Within PBEsol, Ga2AlP2As in I4/mmm (remark: without LO-TO splitting) is found to have a highest optical phonon frequency at Γ of 268 1/cm.